* monoclinic Ag7PbP3S12 (P2_1/c, no. 14), at the r²SCAN equilibrium geometry: HISS calculated energy band gap 3.0 eV [experimental value: Ag7PbP3S12 (monoclinic): band gap = 2.09 eV]
* trigonal SrCd2Sb2 (P-3m1, no. 164): vdW-DF-cx formation energy from the elements -0.5 eV/atom